Simulation summary

## monoclinic V3NbO8 (#8), FM state
PBE results
remark: doubtful: it includes the strain energy of another functional's geometry
ΔHf: -2.42 eV/atom

## rhombohedral CuCo (#166)
revPBE results
net magnetization: 0.84 Bohr magnetons per atom

## hexagonal TiS2 (#194)
LDA results
remark: doubtful
DOS within ~0.2 eV of EF: 0.343 states/eV per atom

## cubic BiTl2K (#225)
PBE results
lowest ω_opt(Γ) (< 0 if imaginary): 54.21 cm⁻¹

## Heusler SnNi2Mn (#225), uniaxially strained by -2% along [110]
PBEsol results
DOS within ~0.2 eV of EF: 0.656 states/eV per atom
average Fermi velocity: 4.260 10⁵ m/s
degree of spin polarisation around EF: -28.06 %
largest on-site spin moment: 3.451 Bohr magnetons
ΔE vs. the undeformed cell: 1.223 meV atom⁻¹
σ_uniaxial (tensile > 0): -1.428 GPa

## As2SeS2, sheet, -2% biaxial strain in its plane
PET-OMat-S (machine-learned potential) results
ΔE vs. the undeformed cell: 2.467 meV atom⁻¹
avg. in-plane σ2D (tension > 0): -0.375 N/m

## monoclinic ordered SnS1.25Se0.75 (#8), ordered, space group Cm, 33% unlike pairs
r²SCAN+D3(BJ) results
remark: doubtful: it includes the strain energy of another functional's geometry
ΔHf: -0.53 eV/atom

## B-Nb2O5, uniaxially strained by -1.5% along [100]
SevenNet-0 (machine-learned potential) results
ΔE vs. the undeformed cell: 1.604 meV atom⁻¹
σ_uniaxial (tensile > 0): -2.672 GPa

## trigonal InAlYN3 (#156)
PBEsol results
B0: 191 GPa

## Ge4S2SeTe, sheet
PBEsol results
calculated VBM–CBM gap: 0.92 eV

## tetragonal GaAlZnSe4 (#82)
PBEsol results
ΔHf: -0.71 eV/atom

## tetragonal Ni3Pt3Fe2 (#99)
r²SCAN results
DOS within ~0.2 eV of EF: 0.646 states/eV per atom
degree of spin polarisation around EF: -48.17 %
largest on-site spin moment: 3.340 Bohr magnetons

## monoclinic PtZrSe4 (#10), under an applied pressure of 1.5 GPa
GFN1-xTB (tight binding) results
remark: doubtful: it relaxed to a cell whose proportions differ from the given one's by over 8%
volume per atom: 20.9 Å³ per atom

## perovskite SrTaNO2 (I4/mcm), +1.5% biaxial strain in the (100) plane
PBEsol results
harmonic mean of the directional hole effective masses: 0.376 m₀
ΔE vs. the undeformed cell: 7.278 meV atom⁻¹
average in-plane normal stress (+ tensile, − compressive): 6.113 GPa

## I-AuBr (I41/amd)
PBE+D3(BJ) results
calculated minimum vertical band gap: 1.733 eV

## W3MoS7Se (P3m1)
GFN1-xTB (tight binding) results
volume per atom: 17.3 Å³ per atom